First-principles data

Pt1 Se4 V1 in P-3m1, trigonal
functional: r²SCAN+rVV10
density of states within about 0.2 eV of the Fermi level: 0.429 states/eV per atom
spin polarisation near the Fermi level: 72.06 %
largest spin moment on one atom: 1.595 μB

Ge1 Pd4 Si1 in C2/m, monoclinic, -3.6% biaxial strain in (001), no Poisson relaxation
functional: GGA-PBEsol
density of states within about 0.2 eV of the Fermi level: 0.313 states/eV per atom
energy relative to the unstrained cell: 53.14 meV/atom
mean in-plane stress, positive in tension: -16.49 GPa

Si3 Ti1 V1 Zr1 in Amm2, orthorhombic
functional: GGA-PBEsol
density of states within about 0.2 eV of the Fermi level: 0.474 states/eV per atom

La2AgCuGe4 in P-4m2
functional: LAK
density of states within about 0.2 eV of the Fermi level: 0.651 states/eV per atom

C1 Ge3 in P3m1, trigonal
functional: GFN1-xTB (tight binding)
density of states within about 0.2 eV of the Fermi level: 0.134 states/eV per atom
shear modulus (Hill average): 31.56 GPa
Young's modulus (Hill average): 85.22 GPa
elastic constant C11: 128.8 GPa
elastic constant C12: 82.52 GPa
elastic constant C13: 57.38 GPa

Cu2 Ge1 Li4 Sb1 in P-4m2, tetragonal, under biaxial strain of +3.6% in the (100) plane
functional: PBE+D3(BJ)
density of states within about 0.2 eV of the Fermi level: 0.214 states/eV per atom

Mo1 Ta1 Te4 in P-6m2, hexagonal, under biaxial strain of -2.4% in the (0001) plane
functional: r²SCAN+rVV10
density of states within about 0.2 eV of the Fermi level: 0.561 states/eV per atom

Mo1 Se2 Te2 V1 in P3m1, trigonal, using the WMoSe2Te2 cell parameters
functional: vdW-DF-cx
density of states within about 0.2 eV of the Fermi level: 0.242 states/eV per atom
spin polarisation near the Fermi level: -35.73 %
largest spin moment on one atom: 0.949 μB

N5 Nb4 in I4/m, tetragonal, -4.5% biaxial strain in (100), no Poisson relaxation
functional: GGA-PBE
density of states within about 0.2 eV of the Fermi level: 0.199 states/eV per atom
energy relative to the unstrained cell: 121.4 meV/atom
mean in-plane stress, positive in tension: -42.52 GPa

Ni1 Ru2 in P4/nmm, tetragonal, under biaxial strain of -1% in the (100) plane
functional: vdW-DF
density of states within about 0.2 eV of the Fermi level: 1.278 states/eV per atom

S1 Se1 Ti1, isolated sheet, ε_yy = +2.4%, other strain components zero, y in-plane and ⊥ shortest lattice vector
functional: revPBE
remark: doubtful
density of states within about 0.2 eV of the Fermi level: 0.131 states/eV per atom

As3 Hf1 Se1 Zr1 in P4mm, tetragonal
functional: DFT-LDA
density of states within about 0.2 eV of the Fermi level: 0.192 states/eV per atom
shear modulus (Hill average): 68.96 GPa
Young's modulus (Hill average): 175.4 GPa
elastic constant C11: 193.0 GPa
elastic constant C12: 112.3 GPa
elastic constant C13: 72.82 GPa

Cu2NiSn in F-43m
functional: PW91
density of states within about 0.2 eV of the Fermi level: 0.371 states/eV per atom
mean Fermi velocity: 8.675 10⁵ m/s

ScB3N4 in Pmm2
functional: DFT-LDA
density of states within about 0.2 eV of the Fermi level: 0.151 states/eV per atom

Ti3Bi in P63/mmc
functional: r2SCAN meta-GGA
density of states within about 0.2 eV of the Fermi level: 1.456 states/eV per atom

Co3 Ge1 Ru1 Si3 in R3, rhombohedral, under biaxial strain of +1.5% in the (0001) plane
functional: GGA-PBE
density of states within about 0.2 eV of the Fermi level: 0.607 states/eV per atom
spin polarisation near the Fermi level: -53.74 %
largest spin moment on one atom: 0.288 μB